First-principles data

According to r2SCAN shifted to the HSE06 gap, Rb3K(SeO3)2 (P-3m1, trigonal) has a static refractive index n(0) of 1.64, an electronic part of the relative permittivity (ε_el) of 2.69, an optical constant n at 589 nm of 1.66, a long-wavelength Δn of 0.087, an optical anisotropy Δn (589 nm) of 0.093 and a ν_d of 42.

According to r²SCAN, the Sc-Ru-Ga compound ScRu3Ga2 (P-3m1, trigonal) has an elastic modulus c11 of 319 GPa, an elastic modulus c12 of 145 GPa, an elastic modulus c13 of 124 GPa, an elastic modulus c33 of 357 GPa, an elastic modulus c44 of 75.3 GPa and an elastic modulus c14 of -3.1 GPa.

At the r²SCAN level, titanium ruthenium antimonide (Ti5Ru6Sb) (Immm, orthorhombic) shows an elastic modulus c11 of 390 GPa, an elastic modulus c12 of 134 GPa, an elastic modulus c13 of 170 GPa, an elastic modulus c22 of 426 GPa, an elastic modulus c23 of 132 GPa and an elastic modulus c33 of 387 GPa.

According to r²SCAN, the Pd-Cu-Zn compound Pd2Cu3Zn3 (Pmmm, orthorhombic) has a B_0 of 153 GPa.

According to r2SCAN+U, lithium manganese chromium oxide (LiMnCrO4) (Imma, orthorhombic) has an average volume per atom of 10 Å³/atom.

At the r2SCAN+rVV10 level, C14H10N4 (P-1, triclinic) shows an elastic modulus c24 of -0.9 GPa, an elastic modulus c25 of 0.6 GPa, an elastic modulus c26 of 0.9 GPa, an elastic modulus c34 of 5.8 GPa, an elastic modulus c35 of 21.4 GPa and an elastic modulus c36 of -2.4 GPa.

According to r2SCAN+rVV10, the Ti-Bi compound TiBi4 (P4/mcc, tetragonal) has a D(E_F) of 0.68 per eV per atom.

At the r²SCAN level, the Sc-Ru-Rh compound Sc3RuRh2 (P4/mmm, tetragonal) shows a C_abs/V of a small sphere in water (400–700 nm) of 19 μm²/μm³ and a C_abs/V of a small sphere in water (700–1350 nm) of 5.9 μm²/μm³.

At the r²SCAN level, the La-Ir-Zn-Al compound LaIrZn2Al (Imm2, orthorhombic) shows a first-neighbor distance r(Ir–Al) of 2.49 angstrom, a first-neighbor distance r(Ir–Zn) of 2.54 angstrom, a smallest zinc–zinc separation d_min of 2.57 angstrom and a first-neighbor distance r(La–Ir) of 3.20 angstrom.

At the r²SCAN level, the La-Ru-Ag compound La2RuAg (Amm2, orthorhombic) shows an interband ε_2 at 0.5 eV of 29, an interband ε_2 at 0.75 eV of 41, an interband ε_2 at 1 eV of 38, an interband ε_2 at 1.25 eV of 34, an interband ε_2 at 1.5 eV of 26 and an interband ε_2 at 2 eV of 19.

At the r²SCAN level, calcium rhodium zinc germanide (CaRhZnGe2) (I-4m2, tetragonal) shows a Ge quadrupolar coupling constant C_Q (absolute value) of 24.4 MHz and a highest ν_NQR(Ge) of 3.77 MHz.

At the HSE06 level, RbLiPaS3 (P21/m) shows a calculated band gap of 2.1 eV.

According to r²SCAN, the 119Sn nuclear gamma resonance (NGR) spectrum of Ba-Mg-Au-Sn compound BaMgAu2Sn (I-4m2, tetragonal) has a δ_IS (Sn, rel. to CaSnO3 or SnO2) of 1.87 mm/s, a quadrupole splitting (QS) at the Sn site of 0.15 mm/s, a main component V_zz of the EFG tensor at Sn of -1.80 ×10²¹ V/m² and an EFG asymmetry parameter η at the Sn site of 0.00.

At the r²SCAN level, barium nickel hydride (Ba2NiH4) (C2/c, monoclinic) shows a m_h* (5° from a) of 1.8 m_e, an effective mass of holes at 5° to the ab-plane normal of 2.0 m_e and a hole effective mass along b of 11 m_e.

At the r2SCAN+U level, radium yttrium nickel oxide (RaY2NiO5) (Immm, orthorhombic) shows a calculated band gap of 3.0 eV.

According to r2SCAN+U+rVV10, rubidium lithium titanium bromide (Rb2LiTiBr6) (C2/m, monoclinic) has an electron density-of-states effective mass of 2.2 m_e, an effective density of states at the conduction band edge at 300 K of 8e+19 per cm³, an energy separation to the next conduction band of the same spin of 0.06 eV, an E_CBM(opposite spin) − E_CBM of 0.70 eV, an effective hole mass of 3.7 m_e and a m_dh* of 2.8 m_e.

At the r2SCAN+rVV10 level, AgCuHgSnSe4 (I-4, tetragonal) shows a D(E_F) of 0.006 per eV per atom.

According to r²SCAN, the Eu-Gd-Al compound Eu3GdAl8 (R3m, rhombohedral) has a net magnetization of 0.0 Bohr magnetons per atom.

According to r²SCAN, the V-W-Cr compound V2WCr (P4/mmm, tetragonal) has a main component V_zz of the EFG tensor at Cr of -0.84 ×10²¹ V/m², an EFG asymmetry parameter η at the Cr site of 0.00, a Cr quadrupolar coupling constant C_Q (absolute value) of 3.05 MHz and a highest ν_NQR(Cr) of 1.53 MHz.

According to r2SCAN+rVV10, AgC2O2 (P21/c) has an elastic modulus c44 of 11.9 GPa, an elastic modulus c55 of 11.9 GPa, an elastic modulus c66 of 12.0 GPa, an elastic modulus c15 of 3.8 GPa, an elastic modulus c25 of -0.6 GPa and an elastic modulus c35 of 10.7 GPa.

At the r2SCAN + spin-orbit coupling level, Ni5Pt6Zn (Cmmm) shows a magnetocrystalline anisotropy coefficient of 0.79 MJ/m³, a magnetic anisotropy ΔE of 0.16 meV per magnetic atom, a magnetocrystalline anisotropy field μ₀H_A of 4.1 T, a dimensionless magnetic hardness (κ) of 2.08, an upper bound on (BH)_max of 45 kJ/m³ and a magnetization due to electron spin of 0.48 T.

According to r2SCAN+U shifted to the HSE06 gap, KLi6UO6 (R-3m) has a refractive index perpendicular to the c axis at 589 nm of 1.83 and a RI at 589 nm (along c) of 1.77.

At the r2SCAN shifted to the HSE06 gap level, Li2Sc2ZrS6 (C2/m) shows a static refractive index n(0) of 2.55, an electronic part of the relative permittivity (ε_el) of 6.48, an optical constant n at 589 nm of 2.77, a long-wavelength Δn of 0.235, an optical anisotropy Δn (589 nm) of 0.332 and a direct optical absorption onset E_onset at 1 μm⁻¹ of 3.10 eV.

According to r2SCAN+rVV10, cerium yttrium selenide (CeYSe3) (Cmcm, orthorhombic) has a N_v at 300 K of 2.5e+20 per cm³, an energy offset ΔE to the next same-spin valence band of 0.00 eV and an E_VBM − E_VBM(opposite spin) of 0.51 eV.